Simulation summary

compound; symmetry; system; theory; remark; isotropic ⁸⁷Sr hyperfine coupling constant [MHz]; dipolar hyperfine coupling constant T of ⁸⁷Sr (A∥ = a_iso + 2T) [MHz]
monoclinic HfO2; P21/c; substitutional Sr on the Hf site paired with substitutional W on the Hf site, charge +1, spin 1/2, about C1 symmetry, nucleus: Sr with 7 O at 2.33 to 2.47 Å, part of the defect, 2.37 Å from the atom with the most spin; DD-PBE0 on HSE06 geometries; "this charge is never the stable one; the isotropic part lacks core polarization"; -16.2; -5.23
tetragonal SrTiO3; -; substitutional Pt on the Ti site, charge +1, spin 1/2, about C1 symmetry, nucleus: Sr with 12 O at 2.64 to 2.86 Å, 3.38 Å from the atom with the most spin; DFT-HSE06; "some of the distortion may be the host's own; the isotropic part lacks core polarization"; -0.86; -0.38